Relaxed structures from a DFT study of these cases, among others:
- the reaction HF(g) → HF(surface, split or whole) on β-Si3N4(0001) with 6.0 NH2 and 6.0 NH per nm², after adsorbing 0.7 HF per nm²
- the removal of one surface atom as NH3(g) on β-Si3N4(0001) with 6.0 NH2 and 6.0 NH per nm², after adsorbing 0.7 HF per nm²
- the reaction HF(g) → HF(surface, split or whole) on β-Si3N4(0001) with 6.0 NH2 and 6.0 NH per nm², after adsorbing 1.3 HF per nm²
- the removal of one surface atom as NH3(g) on β-Si3N4(0001) with 6.0 NH2 and 6.0 NH per nm², after adsorbing 1.3 HF per nm²
- the reaction HF(g) → HF(surface, split or whole) on β-Si3N4(0001) with 6.0 NH2 and 6.0 NH per nm², after adsorbing 2.7 HF per nm²
- the removal of one surface atom as NH3(g) on β-Si3N4(0001) with 6.0 NH2 and 6.0 NH per nm², after adsorbing 2.7 HF per nm²
- the reaction HF(g) → HF(surface, split or whole) on β-Si3N4(0001) with 6.0 NH2 and 6.0 NH per nm², after adsorbing 4.0 HF per nm²
- the removal of one surface atom as NH3(g) on β-Si3N4(0001) with 6.0 NH2 and 6.0 NH per nm², after adsorbing 4.0 HF per nm²

They can include metastable forms and reference structures, such as a clean host or a free molecule. Learned potentials proposed many of the starting structures, and made any amorphous part.

The surface at one coverage (FH46N69Si45), relaxed in r2SCAN+rVV10 with the first 60 atoms held:
161
Lattice="13.1581 0 0 -6.5791 11.3953 0 0 0 29" pbc="T T F"
H 10.907 0.976 2
H 6.859 1.361 2
H 1.971 1.461 2
H 4.328 4.775 2
H 0.28 5.159 2
H 8.55 5.26 2
H -2.251 8.573 2
H 6.859 8.958 2
H 1.971 9.058 2
H 4.546 1.866 2.36
H -0.657 2.727 2.36
H 9.269 3.005 2.359
H -2.033 5.664 2.36
H 5.922 6.525 2.36
H 2.689 6.803 2.359
H 4.546 9.463 2.36
H -0.657 10.323 2.36
H -3.89 10.602 2.359
N 8.772 0 3.197
Si 10.487 0.212 3.197
Si 7.731 1.379 3.197
Si 1.52 2.207 3.197
N -0.203 2.392 3.197
N 4.609 2.426 3.197
N 8.752 2.779 3.197
N 2.193 3.798 3.197
Si 3.908 4.011 3.197
Si 1.152 5.177 3.197
Si 8.099 6.006 3.197
N -1.97 6.225 3.197
N 6.376 6.191 3.197
N 2.173 6.577 3.197
N -4.386 7.597 3.197
Si -2.672 7.809 3.197
Si 7.731 8.975 3.197
Si 1.52 9.804 3.197
N -0.203 9.989 3.197
N 4.609 10.023 3.197
N -4.406 10.375 3.197
N 4.386 0 4.649
N 10.985 1.02 4.649
N 1.97 1.372 4.649
N 6.783 1.406 4.649
Si 5.059 1.591 4.649
Si -1.152 2.42 4.649
Si 9.251 3.586 4.649
N -2.193 3.799 4.649
N 4.406 4.818 4.649
N 0.203 5.205 4.649
N 8.549 5.171 4.649
Si -1.52 5.389 4.649
Si 5.427 6.218 4.649
Si 2.672 7.384 4.649
N 4.386 7.597 4.649
N -2.173 8.617 4.649
N 1.97 8.969 4.649
N 6.782 9.003 4.649
Si 5.059 9.188 4.649
Si -1.152 10.017 4.649
Si -3.908 11.183 4.649
N 8.765 0.002 6.121
Si 10.483 0.199 6.092
Si 7.737 1.394 6.101
Si 1.508 2.222 6.085
N -0.222 2.389 6.112
N 4.633 2.418 6.098
N 8.755 2.798 6.098
N 2.198 3.804 6.144
Si 3.92 4.002 6.113
Si 1.156 5.191 6.12
Si 8.083 6.004 6.101
N -1.951 6.209 6.101
N 6.36 6.185 6.093
N 2.177 6.595 6.092
N 8.773 7.592 6.13
Si -2.663 7.791 6.102
Si 7.74 8.981 6.101
Si 1.507 9.807 6.098
N -0.217 9.982 6.094
N 4.619 10.015 6.091
N -4.394 10.377 6.095
N 10.95 1.008 7.543
N 2.046 1.361 7.46
Si 2.679 7.412 7.541
Si -3.886 11.174 7.548
N 6.8 1.417 7.562
Si 5.082 1.578 7.553
Si -1.186 2.404 7.566
Si 9.241 3.609 7.558
N 4.413 4.798 7.577
N 0.227 5.206 7.587
N 8.532 5.181 7.558
Si -1.49 5.383 7.569
Si 5.417 6.208 7.557
N 4.397 7.604 7.632
N -2.173 8.601 7.556
N 1.966 8.987 7.55
N 6.803 9.034 7.559
Si 5.082 9.189 7.55
Si -1.149 9.99 7.559
N 10.961 3.8 7.661
N -2.17 11.38 7.666
H 2.509 2.006 8.098
H 0.715 1.922 8.668
N 4.513 2.442 8.92
N 8.739 2.732 8.942
N 6.434 6.239 8.924
N -2.038 6.254 8.932
N 2.189 6.549 8.911
N -0.146 9.99 8.942
N 4.563 10.055 8.929
Si 10.461 0.222 9.003
Si 7.721 1.361 9.027
N -0.194 2.288 8.963
Si 8.122 6.028 9.015
Si -2.682 7.83 9.021
Si 7.721 8.981 9.029
Si 1.547 9.79 9.027
N -4.419 10.37 8.971
Si 3.935 4.055 9.076
Si 1.142 5.213 9.092
N -4.385 7.621 9.183
N 2.186 11.392 9.203
N 2.242 3.919 9.334
H 9.473 2.743 9.644
H -2.427 5.624 9.632
H 2.893 6.588 9.641
H 6.072 6.882 9.626
H 4.182 9.42 9.629
H -3.656 10.299 9.645
H -0.508 10.642 9.636
H 4.289 1.817 9.685
H 1.93 3.101 9.841
N 11.009 1.108 10.385
N 6.716 1.315 10.437
N 8.668 5.199 10.431
N -2.235 8.726 10.433
N 6.719 8.897 10.436
N 2.104 8.967 10.44
H 1.181 0.217 10.503
Si -0.589 1.785 10.523
N 4.504 4.866 10.474
N 0.268 5.428 10.544
H -0.515 6.064 10.482
H 6.144 2.125 10.631
H 8.326 4.262 10.588
H 5.471 5.08 10.643
H 1.745 8.041 10.628
H -1.25 8.886 10.586
H 6.087 9.666 10.606
N 0.774 0.939 11.092
H 0.006 4.62 11.088
H 10.438 1.007 11.213
H 7.193 1.008 11.273
H 3.936 4.82 11.305
H 8.642 5.746 11.28
H -2.681 8.397 11.278
H 7.224 8.657 11.279
H 2.101 9.534 11.276
F -0.784 2.907 11.665
H 0.911 0.756 12.072

The surface at one coverage (FH46N69Si45), relaxed in r2SCAN+rVV10 with the first 60 atoms held:
161
Lattice="13.1581 0 0 -6.5791 11.3953 0 0 0 29" pbc="T T F"
H 10.907 0.976 2
H 6.859 1.361 2
H 1.971 1.461 2
H 4.328 4.775 2
H 0.28 5.159 2
H 8.55 5.26 2
H -2.251 8.573 2
H 6.859 8.958 2
H 1.971 9.058 2
H 4.546 1.866 2.36
H -0.657 2.727 2.36
H 9.269 3.005 2.359
H -2.033 5.664 2.36
H 5.922 6.525 2.36
H 2.689 6.803 2.359
H 4.546 9.463 2.36
H -0.657 10.323 2.36
H -3.89 10.602 2.359
N 8.772 0 3.197
Si 10.487 0.212 3.197
Si 7.731 1.379 3.197
Si 1.52 2.207 3.197
N -0.203 2.392 3.197
N 4.609 2.426 3.197
N 8.752 2.779 3.197
N 2.193 3.798 3.197
Si 3.908 4.011 3.197
Si 1.152 5.177 3.197
Si 8.099 6.006 3.197
N -1.97 6.225 3.197
N 6.376 6.191 3.197
N 2.173 6.577 3.197
N -4.386 7.597 3.197
Si -2.672 7.809 3.197
Si 7.731 8.975 3.197
Si 1.52 9.804 3.197
N -0.203 9.989 3.197
N 4.609 10.023 3.197
N -4.406 10.375 3.197
N 4.386 0 4.649
N 10.985 1.02 4.649
N 1.97 1.372 4.649
N 6.783 1.406 4.649
Si 5.059 1.591 4.649
Si -1.152 2.42 4.649
Si 9.251 3.586 4.649
N -2.193 3.799 4.649
N 4.406 4.818 4.649
N 0.203 5.205 4.649
N 8.549 5.171 4.649
Si -1.52 5.389 4.649
Si 5.427 6.218 4.649
Si 2.672 7.384 4.649
N 4.386 7.597 4.649
N -2.173 8.617 4.649
N 1.97 8.969 4.649
N 6.782 9.003 4.649
Si 5.059 9.188 4.649
Si -1.152 10.017 4.649
Si -3.908 11.183 4.649
Si 10.493 0.199 6.103
Si 7.737 1.387 6.102
Si 1.505 2.208 6.102
N -0.22 2.393 6.095
N 4.617 2.414 6.094
N 8.757 2.792 6.095
N 2.191 3.8 6.13
Si 3.911 3.997 6.1
Si 1.158 5.19 6.103
Si 8.09 6.016 6.087
N -1.963 6.213 6.096
N 6.362 6.189 6.097
N 2.183 6.592 6.097
N -4.387 7.603 6.124
Si -2.665 7.801 6.104
Si 7.736 8.993 6.105
Si 1.506 9.804 6.102
N -0.219 9.984 6.095
N 4.62 10.008 6.097
N -4.401 10.393 6.096
N 2.194 11.394 6.128
N 8.55 5.188 7.535
N 4.387 0 7.645
N 10.987 1.005 7.555
N 1.954 1.382 7.557
N 6.795 1.413 7.553
Si 5.078 1.585 7.554
Si -1.166 2.408 7.557
Si 9.244 3.599 7.556
N 10.962 3.798 7.65
N 4.404 4.8 7.556
N 0.214 5.219 7.557
Si -1.508 5.384 7.555
Si 5.414 6.198 7.553
Si 2.67 7.402 7.558
N -2.172 8.598 7.56
N 1.958 8.976 7.556
N 6.799 9.016 7.565
Si 5.08 9.188 7.563
Si -1.164 10.003 7.558
Si -3.911 11.204 7.556
N 4.394 7.594 7.664
N -0.158 2.417 8.936
N 4.564 2.453 8.935
N 8.716 2.751 8.933
N 6.433 6.176 8.941
N -2.031 6.253 8.931
N 2.172 6.525 8.938
N -0.155 10.018 8.935
N 4.553 10.056 8.938
N -4.409 10.337 8.938
Si 10.472 0.241 9.025
Si 7.716 1.374 9.024
Si 1.535 2.207 9.024
Si 3.893 4.02 9.018
Si 1.141 5.163 9.02
Si 8.126 6.035 8.961
Si -2.677 7.836 9.038
Si 7.73 8.978 9.038
Si 1.539 9.815 9.016
N 8.769 0.011 9.18
N 2.189 3.801 9.186
N 8.767 7.601 9.17
H 4.166 1.819 9.626
H -0.521 3.058 9.638
H 2.919 6.497 9.63
H 4.114 9.429 9.613
H -3.672 10.31 9.643
H -0.499 10.688 9.622
H 9.358 2.85 9.713
H -2.259 5.631 9.698
H 6.014 6.747 9.665
F 8.584 5.217 10.273
N 10.923 1.123 10.438
N 6.718 1.286 10.431
N 2.092 1.383 10.435
N 4.349 4.909 10.437
N 0.148 5.117 10.438
N -2.24 8.715 10.441
N 2.105 8.982 10.425
N 6.845 9.058 10.515
H 6.049 9.683 10.516
H 1.775 0.438 10.599
H 11.906 1.28 10.6
H 6.079 2.052 10.588
H 5.339 4.965 10.629
H -0.426 5.925 10.631
H 1.769 8.04 10.565
H -1.265 8.945 10.56
H 6.626 8.214 11.021
H 10.457 0.821 11.282
H 7.223 1.059 11.277
H 2.07 1.931 11.283
H 3.85 4.609 11.265
H 0.64 4.827 11.271
H -2.671 8.39 11.304
H 2.03 9.523 11.276
H 8.812 6.714 12.007
H -4.756 8.273 12.242
N -4.141 7.534 12.569
H 8.766 7.322 13.527

The surface at one coverage (F2H47N69Si45), relaxed in r2SCAN+rVV10 with the first 60 atoms held:
163
Lattice="13.1581 0 0 -6.5791 11.3953 0 0 0 29" pbc="T T F"
H 10.907 0.976 2
H 6.859 1.361 2
H 1.971 1.461 2
H 4.328 4.775 2
H 0.28 5.159 2
H 8.55 5.26 2
H -2.251 8.573 2
H 6.859 8.958 2
H 1.971 9.058 2
H 4.546 1.866 2.36
H -0.657 2.727 2.36
H 9.269 3.005 2.359
H -2.033 5.664 2.36
H 5.922 6.525 2.36
H 2.689 6.803 2.359
H 4.546 9.463 2.36
H -0.657 10.323 2.36
H -3.89 10.602 2.359
N 8.772 0 3.197
Si 10.487 0.212 3.197
Si 7.731 1.379 3.197
Si 1.52 2.207 3.197
N -0.203 2.392 3.197
N 4.609 2.426 3.197
N 8.752 2.779 3.197
N 2.193 3.798 3.197
Si 3.908 4.011 3.197
Si 1.152 5.177 3.197
Si 8.099 6.006 3.197
N -1.97 6.225 3.197
N 6.376 6.191 3.197
N 2.173 6.577 3.197
N -4.386 7.597 3.197
Si -2.672 7.809 3.197
Si 7.731 8.975 3.197
Si 1.52 9.804 3.197
N -0.203 9.989 3.197
N 4.609 10.023 3.197
N -4.406 10.375 3.197
N 4.386 0 4.649
N 10.985 1.02 4.649
N 1.97 1.372 4.649
N 6.783 1.406 4.649
Si 5.059 1.591 4.649
Si -1.152 2.42 4.649
Si 9.251 3.586 4.649
N -2.193 3.799 4.649
N 4.406 4.818 4.649
N 0.203 5.205 4.649
N 8.549 5.171 4.649
Si -1.52 5.389 4.649
Si 5.427 6.218 4.649
Si 2.672 7.384 4.649
N 4.386 7.597 4.649
N -2.173 8.617 4.649
N 1.97 8.969 4.649
N 6.782 9.003 4.649
Si 5.059 9.188 4.649
Si -1.152 10.017 4.649
Si -3.908 11.183 4.649
Si 10.492 0.2 6.103
Si 7.738 1.387 6.102
Si 1.506 2.21 6.103
N -0.219 2.39 6.096
N 4.62 2.415 6.094
N 8.758 2.792 6.096
N 2.193 3.8 6.126
Si 3.912 3.997 6.1
Si 1.159 5.189 6.102
Si 8.09 6.015 6.087
N -1.961 6.213 6.096
N 6.362 6.189 6.1
N 2.181 6.592 6.096
N -4.386 7.603 6.122
Si -2.662 7.8 6.108
Si 7.738 8.99 6.097
Si 1.504 9.804 6.102
N -0.221 9.982 6.098
N 4.617 10.008 6.096
N -4.402 10.393 6.096
N 2.193 11.393 6.126
N 8.557 5.19 7.533
N 4.388 0.001 7.648
N 10.99 1 7.557
N 1.959 1.387 7.557
N 6.797 1.411 7.553
Si 5.081 1.587 7.555
Si -1.162 2.405 7.56
Si 9.247 3.599 7.557
N 4.404 4.801 7.557
N 0.216 5.213 7.556
Si -1.504 5.383 7.556
Si 5.415 6.197 7.56
Si 2.666 7.399 7.559
N -2.176 8.597 7.567
N 1.957 8.975 7.557
N 6.792 9.008 7.553
Si 5.071 9.183 7.558
Si -1.168 9.999 7.563
Si -3.908 11.21 7.551
N -2.192 3.796 7.653
N 4.39 7.591 7.664
N -0.155 2.4 8.941
N 4.573 2.456 8.937
N 8.719 2.749 8.933
N 6.439 6.172 8.944
N -2.017 6.259 8.93
N 2.166 6.525 8.938
N -0.159 10.013 8.944
N 4.557 10.046 8.944
N -4.427 10.344 8.925
Si 10.474 0.237 9.026
Si 7.72 1.371 9.023
Si 1.54 2.199 9.034
Si 3.892 4.019 9.017
Si 1.14 5.159 9.022
Si 8.132 6.032 8.962
Si 7.737 8.97 9
Si 1.536 9.811 9.018
Si -2.675 7.832 9.056
N 8.771 0.006 9.177
N 2.189 3.797 9.179
N 8.766 7.603 9.164
H 4.168 1.821 9.624
H 2.908 6.504 9.635
H 4.088 9.42 9.601
H -0.489 10.703 9.619
H 9.36 2.85 9.713
H -0.524 3.029 9.651
H -2.206 5.65 9.716
H 6.016 6.643 9.735
H -3.773 10.433 9.695
F 8.609 5.202 10.258
N 10.924 1.113 10.443
N 6.722 1.278 10.431
N 4.333 4.909 10.439
N 0.152 5.11 10.441
N 2.11 8.981 10.425
H 6.028 9.691 10.416
N 2.117 1.414 10.452
N -2.224 8.583 10.514
N 6.849 9.096 10.504
H 11.907 1.263 10.615
H 6.077 2.039 10.589
H 1.767 8.042 10.574
H -1.317 9.007 10.617
H 5.314 4.984 10.663
H -0.398 5.926 10.669
H 1.834 0.493 10.755
H 6.606 8.224 10.981
H -2.913 8.943 11.161
H 10.451 0.813 11.284
H 7.224 1.046 11.277
H 2.238 2.02 11.251
H 3.803 4.644 11.258
H 0.627 4.761 11.262
H 2.046 9.526 11.274
H -5.338 9.675 11.398
H 7.586 6.007 11.93
F -4.57 10.059 11.983
N 6.886 6.653 12.282
H 6.228 6.115 12.834
H 7.368 7.274 12.925

The surface at one coverage (F2H47N69Si45), relaxed in r2SCAN+rVV10 with the first 60 atoms held:
163
Lattice="13.1581 0 0 -6.5791 11.3953 0 0 0 29" pbc="T T F"
H 10.907 0.976 2
H 6.859 1.361 2
H 1.971 1.461 2
H 4.328 4.775 2
H 0.28 5.159 2
H 8.55 5.26 2
H -2.251 8.573 2
H 6.859 8.958 2
H 1.971 9.058 2
H 4.546 1.866 2.36
H -0.657 2.727 2.36
H 9.269 3.005 2.359
H -2.033 5.664 2.36
H 5.922 6.525 2.36
H 2.689 6.803 2.359
H 4.546 9.463 2.36
H -0.657 10.323 2.36
H -3.89 10.602 2.359
N 8.772 0 3.197
Si 10.487 0.212 3.197
Si 7.731 1.379 3.197
Si 1.52 2.207 3.197
N -0.203 2.392 3.197
N 4.609 2.426 3.197
N 8.752 2.779 3.197
N 2.193 3.798 3.197
Si 3.908 4.011 3.197
Si 1.152 5.177 3.197
Si 8.099 6.006 3.197
N -1.97 6.225 3.197
N 6.376 6.191 3.197
N 2.173 6.577 3.197
N -4.386 7.597 3.197
Si -2.672 7.809 3.197
Si 7.731 8.975 3.197
Si 1.52 9.804 3.197
N -0.203 9.989 3.197
N 4.609 10.023 3.197
N -4.406 10.375 3.197
N 4.386 0 4.649
N 10.985 1.02 4.649
N 1.97 1.372 4.649
N 6.783 1.406 4.649
Si 5.059 1.591 4.649
Si -1.152 2.42 4.649
Si 9.251 3.586 4.649
N -2.193 3.799 4.649
N 4.406 4.818 4.649
N 0.203 5.205 4.649
N 8.549 5.171 4.649
Si -1.52 5.389 4.649
Si 5.427 6.218 4.649
Si 2.672 7.384 4.649
N 4.386 7.597 4.649
N -2.173 8.617 4.649
N 1.97 8.969 4.649
N 6.782 9.003 4.649
Si 5.059 9.188 4.649
Si -1.152 10.017 4.649
Si -3.908 11.183 4.649
N 8.772 0.003 6.125
Si 10.491 0.199 6.101
Si 7.738 1.391 6.104
Si 1.51 2.217 6.088
N -0.218 2.392 6.1
N 4.615 2.413 6.096
N 8.763 2.793 6.098
N 2.191 3.805 6.122
Si 3.913 4.002 6.104
Si 1.157 5.195 6.106
Si 8.082 6.003 6.102
N -1.959 6.211 6.1
N 6.358 6.183 6.095
N 2.177 6.596 6.096
N 8.769 7.592 6.117
Si -2.673 7.794 6.087
Si 7.735 8.982 6.102
Si 1.509 9.807 6.102
N -0.217 9.988 6.096
N 4.62 10.012 6.095
N -4.402 10.387 6.098
N 1.976 1.391 7.536
N -2.191 8.616 7.531
N 10.978 1.006 7.556
N 6.793 1.414 7.556
Si 5.074 1.585 7.557
Si -1.167 2.401 7.556
Si 9.246 3.602 7.562
N 4.4 4.802 7.559
N 0.22 5.218 7.567
N 8.539 5.176 7.555
Si -1.497 5.393 7.569
Si 5.411 6.204 7.558
Si 2.669 7.409 7.556
N 4.387 7.598 7.646
N 1.965 8.986 7.554
N 6.794 9.002 7.551
Si 5.078 9.184 7.556
Si -1.161 10.007 7.556
Si -3.913 11.196 7.557
N 4.384 -0.001 7.652
N -2.186 3.801 7.675
N -0.144 2.371 8.941
N 4.554 2.46 8.929
N 8.739 2.728 8.94
N 6.418 6.205 8.935
N 2.168 6.545 8.939
N -0.16 9.968 8.931
N 4.578 10.056 8.939
N -4.451 10.345 8.934
Si 10.468 0.221 9.019
Si 7.714 1.359 9.026
Si 1.55 2.241 8.959
Si 3.904 4.04 9.041
Si 1.154 5.184 9.04
Si 8.11 6.005 9.018
N -2.015 6.277 8.952
Si -2.717 7.826 8.956
Si 7.705 8.965 9.029
Si 1.533 9.795 9.028
N 8.762 7.603 9.14
N 2.187 3.805 9.169
N 2.185 11.392 9.182
H 9.47 2.723 9.647
H -2.471 5.655 9.622
H 2.899 6.53 9.649
H 6.069 6.863 9.631
H 4.189 9.422 9.636
H 4.388 1.85 9.72
H -0.584 2.885 9.693
H -0.592 10.411 9.734
H -3.994 10.63 9.79
F 2.008 1.413 10.269
F -2.239 8.64 10.263
N 10.923 1.109 10.441
N 6.731 1.329 10.449
N 4.333 4.913 10.447
N 8.688 5.223 10.445
N 2.103 8.984 10.441
N 0.28 5.283 10.524
H -0.458 5.976 10.53
N 6.753 8.851 10.451
H 8.344 4.292 10.63
H 5.306 5.134 10.589
H 1.753 8.054 10.625
H 11.911 1.12 10.657
H 6.213 2.165 10.679
H 6.109 9.585 10.697
H -0.056 4.44 10.967
H 10.396 0.831 11.258
H 7.204 0.973 11.267
H 3.877 4.602 11.304
H 8.601 5.821 11.262
H 7.211 8.434 11.253
H 2.077 9.549 11.278
H -3.51 8.082 11.925
H 2.213 2.909 12.058
H 1.771 4.472 12.178
N 2.399 3.77 12.561
N -4.104 7.675 12.643
H -3.506 7.069 13.194
H -4.372 8.434 13.259
H 2.148 3.622 13.53

The surface at one coverage (F2H47N69Si45), relaxed in r2SCAN+rVV10 with the first 60 atoms held:
163
Lattice="13.1581 0 0 -6.5791 11.3953 0 0 0 29" pbc="T T F"
H 10.907 0.976 2
H 6.859 1.361 2
H 1.971 1.461 2
H 4.328 4.775 2
H 0.28 5.159 2
H 8.55 5.26 2
H -2.251 8.573 2
H 6.859 8.958 2
H 1.971 9.058 2
H 4.546 1.866 2.36
H -0.657 2.727 2.36
H 9.269 3.005 2.359
H -2.033 5.664 2.36
H 5.922 6.525 2.36
H 2.689 6.803 2.359
H 4.546 9.463 2.36
H -0.657 10.323 2.36
H -3.89 10.602 2.359
N 8.772 0 3.197
Si 10.487 0.212 3.197
Si 7.731 1.379 3.197
Si 1.52 2.207 3.197
N -0.203 2.392 3.197
N 4.609 2.426 3.197
N 8.752 2.779 3.197
N 2.193 3.798 3.197
Si 3.908 4.011 3.197
Si 1.152 5.177 3.197
Si 8.099 6.006 3.197
N -1.97 6.225 3.197
N 6.376 6.191 3.197
N 2.173 6.577 3.197
N -4.386 7.597 3.197
Si -2.672 7.809 3.197
Si 7.731 8.975 3.197
Si 1.52 9.804 3.197
N -0.203 9.989 3.197
N 4.609 10.023 3.197
N -4.406 10.375 3.197
N 4.386 0 4.649
N 10.985 1.02 4.649
N 1.97 1.372 4.649
N 6.783 1.406 4.649
Si 5.059 1.591 4.649
Si -1.152 2.42 4.649
Si 9.251 3.586 4.649
N -2.193 3.799 4.649
N 4.406 4.818 4.649
N 0.203 5.205 4.649
N 8.549 5.171 4.649
Si -1.52 5.389 4.649
Si 5.427 6.218 4.649
Si 2.672 7.384 4.649
N 4.386 7.597 4.649
N -2.173 8.617 4.649
N 1.97 8.969 4.649
N 6.782 9.003 4.649
Si 5.059 9.188 4.649
Si -1.152 10.017 4.649
Si -3.908 11.183 4.649
N 8.773 -0.001 6.127
Si 10.493 0.199 6.104
Si 7.738 1.387 6.103
Si 1.507 2.217 6.087
N -0.219 2.392 6.1
N 4.618 2.414 6.097
N 8.759 2.792 6.097
N 2.193 3.804 6.122
Si 3.915 4 6.103
Si 1.159 5.194 6.102
Si 8.087 6.013 6.088
N -1.962 6.212 6.097
N 6.36 6.186 6.099
N 2.181 6.594 6.097
N -4.386 7.6 6.119
Si -2.666 7.799 6.103
Si 7.736 8.987 6.102
Si 1.505 9.805 6.103
N -0.22 9.986 6.097
N 4.618 10.009 6.096
N -4.402 10.39 6.096
N 1.971 1.389 7.534
N 8.552 5.186 7.535
N 10.986 1.004 7.56
N 6.795 1.407 7.555
Si 5.078 1.583 7.556
Si -1.165 2.403 7.565
Si 9.247 3.6 7.558
N 4.409 4.798 7.561
N 0.215 5.215 7.557
Si -1.505 5.388 7.559
Si 5.417 6.2 7.566
Si 2.67 7.405 7.559
N -2.175 8.601 7.558
N 1.957 8.978 7.557
N 6.793 9.005 7.554
Si 5.076 9.185 7.56
Si -1.165 10.001 7.562
Si -3.913 11.198 7.557
N 4.385 -0.001 7.654
N -2.189 3.798 7.663
N 4.392 7.594 7.659
N 4.567 2.46 8.935
N 8.718 2.749 8.934
N -2.011 6.267 8.937
N 2.168 6.534 8.939
N -0.159 10 8.943
N 4.569 10.057 8.939
N -4.447 10.354 8.934
Si 10.473 0.232 9.029
Si 7.721 1.371 9.023
Si 1.54 2.238 8.955
N -0.149 2.397 8.953
Si 3.897 4.03 9.03
Si 1.142 5.174 9.021
Si 8.119 6.04 8.956
N 6.428 6.189 8.959
Si -2.685 7.841 9.034
Si 7.714 8.978 9.025
Si 1.538 9.807 9.024
N -4.392 7.607 9.147
N 8.767 0.004 9.183
N 2.189 3.804 9.15
H -0.487 3.071 9.64
H 2.919 6.495 9.627
H 6.104 6.883 9.635
H 4.182 9.425 9.638
H -0.524 10.638 9.647
H 4.356 1.838 9.706
H 9.363 2.843 9.712
H -2.242 5.645 9.704
H -3.814 10.46 9.721
F 2.02 1.424 10.266
F 8.605 5.224 10.264
N 10.917 1.119 10.442
N 6.729 1.313 10.446
N 2.102 8.983 10.434
N 4.289 4.908 10.452
N 0.182 5.093 10.458
N -2.282 8.699 10.462
N 6.748 8.866 10.452
H 11.902 1.267 10.607
H 1.786 8.036 10.587
H 6.119 9.637 10.628
H 6.21 2.155 10.653
H 5.246 5.125 10.679
H -0.391 5.898 10.666
H -1.321 8.89 10.695
H 10.448 0.815 11.284
H 7.248 1.022 11.263
H 3.707 4.729 11.261
H 0.749 4.838 11.262
H -2.869 8.521 11.269
H 7.322 8.674 11.267
H 2.068 9.527 11.284
H 2.169 2.807 11.897
H 8.743 6.63 11.894
N 2.145 3.5 12.641
N 8.778 7.313 12.647
H 1.322 3.289 13.195
H 2.939 3.303 13.24
H 7.926 7.189 13.183
H -3.623 7.028 13.257
